First-principles data

16-formula-unit anatase TiO2 cell containing 2 B_Ti and 1 oxygen vacancy (V_O), most stable ordering identified (P-1), optimized at zero stress by r²SCAN+rVV10 (remark: not checked against measurements) => shortest lattice constant 3.762 Å, middle lattice constant 3.798 Å, longest lattice constant 9.621 Å, volume per formula unit 34.36 Å³, largest displacement from an ideal site 1.20 Å
anatase cell of 16 TiO2 units with gallium replacing 1 of the titanium atoms and 1 H in the interstices, most stable of the configurations tested, unstressed, P1 space group by r²SCAN+rVV10 (remark: not checked against measurements) => shortest lattice constant 3.774 Å, middle lattice constant 3.780 Å, longest lattice constant 9.546 Å, volume per formula unit 34.04 Å³, largest displacement from an ideal site 0.38 Å
Ti-site co-substituted α-PbO2-type TiO2 (1 Gd + 1 Ta, 8-f.u. cell), most stable of the configurations tested, unstressed, P1 space group by r²SCAN+rVV10 (remark: not checked against measurements; the α-PbO2-type cell is partly reconstructed; the α-PbO2-type cell's phonons weren't tested) => shortest lattice constant 4.645 Å, middle lattice constant 4.986 Å, longest lattice constant 5.430 Å, volume per formula unit 31.37 Å³, largest displacement from an ideal site 0.72 Å
rutile GeO2, stress-free, space group P42/mnm by r²SCAN+rVV10 (remark: not checked against measurements) => shortest lattice constant 2.875 Å, middle lattice constant 4.404 Å, longest lattice constant 4.404 Å, volume per formula unit 27.87 Å³, largest displacement from an ideal site 0.00 Å